DFT results

r2SCAN+rVV10 predicts that CsNaCoI4 (space group P2_1) has a total magnetic moment per atom of 0.0 μ_B/atom. r2SCAN+rVV10 predicts that RbInSb2 (space group P4_2/ncm) has a total magnetic moment per atom of 0.0 μ_B/atom. DFT-r2SCAN gives Y4Co4Ga (space group C2/m) a density ρ of 6.21 g/cm³, a decomposition energy (negative if stable) of 56 meV atom⁻¹, an E_coh of 4.47 eV/atom and a N(E_F) of 0.60 per eV per atom. DFT-r2SCAN gives vanadium hemicarbide (space group Pbcn) a formation energy of -0.6 eV/atom. Measurements on V2C (phase not stated) find a formation enthalpy of -147.4 kJ/mol, or -0.5092 eV/atom. vdW-DF-cx gives AgNb2Se4 (space group P3m1) a formation energy of -0.7 eV/atom. DFT-r2SCAN predicts that Co8H3 (space group Pbam) has a density ρ of 8.67 g/cm³, a decomposition energy (negative if stable) of 58 meV atom⁻¹, an E_coh of 4.02 eV/atom and a N(E_F) of 0.54 per eV per atom. r2SCAN+rVV10 predicts that KBF2(OH)2 (space group P2_12_12_1) has a theoretical VBM–CBM gap of 6.7 eV. r2SCAN+D4 predicts that silyl bromide (space group Cmc2_1) has a total magnetic moment per atom of 0.0 μ_B/atom. r2SCAN+U gives FeF6 (space group R-3) a highest magnetic moment on any atom of 2.38 μB, a net magnetization of 0.51 T, a magnitude of the spin polarization at the Fermi level of 100 % and an E(lowest non-FM order) − E(FM) of 7 meV per magnetic atom. r2SCAN+rVV10 predicts that iron(III) oxybromide (space group Pca2_1) has a theoretical VBM–CBM gap of 1.5 eV. r2SCAN+rVV10 gives Co2Br3Cl (space group P3m1) a total magnetic moment per atom of 0.0 μ_B/atom. DFT-HSE06 predicts that Ba3Sc4O9 (space group R-3) has a theoretical E_g (direct) of 5.32 eV.